compound	space group	case	method	result
Fe5Co3	Im-3m	-	DFT-r2SCAN	largest local moment 2.96 μ_B; magnetic polarization J 2.43 T; magnitude of the spin polarization at the Fermi level 9 %; energy by which FM order is favored over the best competing order 217 meV per magnetic atom
Hf2Ta2Al3	P6/mmm	(10-12) surface	DFT-r2SCAN	surface formation energy 2.4 J m⁻²
Zr<sub>2</sub>Sc<sub>2</sub>O<sub>7</sub>	#12	-	DFT-HSE06	theoretical band gap 6.0 eV
Cr2F5	C2/c	-	Boltzmann equation in r²SCAN+U	κ<sub>C</sub>/(κ<sub>P</sub> + κ<sub>C</sub>) at room temperature (r2SCAN+U phonon BTE) 15.31 %; mean relative phonon linewidth at room temperature (r2SCAN+U) 3.4 %